Calculated properties

vdW-DF3-opt1 predicts that CsHF (C2/m) (+1.5% uniaxial strain along [100], other dimensions held) has an elastic strain energy of 0.648 meV atom⁻¹ and a uniaxial stress (tension positive) of 0.644 GPa.
PET-OMat-S (machine-learned potential) gives monoclinic Rb$_2$HfBr$_4$I$_2$ (C2/m) (uniaxial strain ∥ [010]: +1.2%) an elastic strain energy of 0.199 meV atom⁻¹ and a uniaxial stress (tension positive) of 0.122 GPa.
GFN1-xTB (tight binding) gives 8H-SiC (P63mc) (-0.5% biaxial strain in the (0001) plane) an elastic strain energy of 0.877 meV atom⁻¹ and a mean in-plane stress σ$_∥$ (positive = tensile) of -2.500 GPa.
PET-MAD-S 1.6 (machine-learned potential) predicts that rhombohedral Mg$_3$Zr$_2$ (R$\bar{3}$m) (+3% (0001) biaxial strain, out-of-plane dimension fixed) has an elastic strain energy of 14.98 meV atom⁻¹ and a mean in-plane stress σ$_∥$ (positive = tensile) of 3.332 GPa.
DFT-PBEsol gives zinc-blende beryllium telluride (+0.75% [110]/[001] shear strain) an elastic strain energy of 0.197 meV atom⁻¹ and a shear stress of 0.385 GPa.
DFT-PBEsol predicts that lithium niobite (LiNbO$_2$) (biaxial ε$_∥$ = +2.4%, (11$\bar{2}$0) plane) has an elastic strain energy of 10.78 meV atom⁻¹ and a mean in-plane stress σ$_∥$ (positive = tensile) of 7.783 GPa.
DFT-PBEsol gives rhombohedral YSc$_5$AlN$_7$ (R3m) (uniaxial strain ∥ [1$\bar{1}$00]: -1%) an elastic strain energy of 1.262 meV atom⁻¹ and a uniaxial stress (tension positive) of -3.638 GPa.
DFT-r2SCAN gives TiGeO4 (Cmmm) (-1.5% uniaxial strain along [001]) an elastic strain energy of 3.123 meV atom⁻¹ and a uniaxial stress (tension positive) of -6.794 GPa.
DFT-r2SCAN gives rhombohedral Lu$_2$C$_3$N$_6$ (R$\bar{3}$c) (uniaxial strain ∥ [1$\bar{1}$00]: +0.8%) an elastic strain energy of 0.144 meV atom⁻¹ and a uniaxial stress (tension positive) of 0.379 GPa.
MACE-MPA-0+D3(BJ) (machine-learned potential) gives trigonal HfPt$_3$S$_8$ (P$\bar{3}$m1) (biaxial ε$_∥$ = +1.5%, (0001) plane) an elastic strain energy of 5.285 meV atom⁻¹ and a mean in-plane stress σ$_∥$ (positive = tensile) of 2.945 GPa.
DFT-r2SCAN predicts that kesterite-type Cu$_2$ZnGeTe$_4$ (biaxial ε$_∥$ = +0.5%, (110) plane) has an elastic strain energy of 0.448 meV atom⁻¹ and a mean in-plane stress σ$_∥$ (positive = tensile) of 0.526 GPa.
PET-OMat-S (machine-learned potential) gives trigonal LuAl$_2$Si$_2$ (P$\bar{3}$m1) (biaxial ε$_∥$ = -0.8%, (0001) plane) an elastic strain energy of 1.141 meV atom⁻¹ and a mean in-plane stress σ$_∥$ (positive = tensile) of -1.170 GPa.
PET-MAD-S 1.6 (machine-learned potential) predicts that monoclinic calcium tungsten oxide (P2/c) (biaxial ε$_∥$ = -1.6%, (100) plane) has an elastic strain energy of 4.030 meV atom⁻¹ and a mean in-plane stress σ$_∥$ (positive = tensile) of -3.205 GPa.
DFT (LDA) predicts that antifluorite lithia (uniaxial strain ∥ [110]: +2.4%) has an elastic strain energy of 2.012 meV atom⁻¹ and a uniaxial stress (tension positive) of 3.950 GPa.
MACE-MPA-0 (machine-learned potential) predicts that orthorhombic CdPtSn$_2$O$_6$ (Cmmm) (uniaxial strain ∥ [001]: -0.75%) has an elastic strain energy of 0.410 meV atom⁻¹ and a uniaxial stress (tension positive) of -1.339 GPa.
r2SCAN+D3(BJ)-ATM predicts that trigonal ZrSn$_2$S$_3$Se$_3$ (P3m1) (uniaxial ε_[11$\bar{2}$0] = +1.5%, ε$_⊥$ = 0) has an elastic strain energy of 2.070 meV atom⁻¹ and a uniaxial stress (tension positive) of 1.759 GPa.
DFT-r2SCAN predicts that Bi4Se3O4 (Amm2) (-3.6% biaxial strain in the (010) plane, other dimensions held) has an elastic strain energy of 29.72 meV atom⁻¹ and a mean in-plane stress σ$_∥$ (positive = tensile) of -7.338 GPa.
DFT-r2SCAN predicts that CaSnTe2 (P4/mmm) (-4.5% biaxial strain in the (001) plane) has an elastic strain energy of 56.20 meV atom⁻¹ and a mean in-plane stress σ$_∥$ (positive = tensile) of -6.881 GPa.
r2SCAN+rVV10+SOC predicts that rhombohedral NaYIn$_2$Br$_6$ (R3) (+1.8% [0001]/[11$\bar{2}$0] shear strain) has an elastic strain energy of 0.242 meV atom⁻¹ and a shear stress of 0.133 GPa.
MACE-MPA-0+D3(BJ) (machine-learned potential) predicts that stannite Cu$_2$HgGeS$_4$ (I$\bar{4}$2m) (+3.38% [001]/[110] shear strain) has an elastic strain energy of 1.999 meV atom⁻¹ and a shear stress of 0.973 GPa.
EAM (force field) predicts that orthorhombic niobium metal (Fddd) (biaxial ε$_∥$ = +1.5%, (010) plane) has an elastic strain energy of 4.419 meV atom⁻¹ and a mean in-plane stress σ$_∥$ (positive = tensile) of 2.512 GPa.
WC predicts that zinc-blende indium(III) phosphide (F$\bar{4}$3m) (+1.2% [110]/[001] shear strain) has an elastic strain energy of 0.492 meV atom⁻¹ and a shear stress of 0.515 GPa.
rVV10 gives monoclinic W$_2$MoS$_6$ (Cm) (biaxial ε$_∥$ = +2.4%, (001) plane) an elastic strain energy of 8.590 meV atom⁻¹ and a mean in-plane stress σ$_∥$ (positive = tensile) of 2.898 GPa.
PBEsol+D3(BJ) predicts that rhombohedral Mg$_2$In$_2$O$_5$ (R3m) (uniaxial strain ∥ [0001]: -1.5%) has an elastic strain energy of 1.421 meV atom⁻¹ and a uniaxial stress (tension positive) of -2.339 GPa.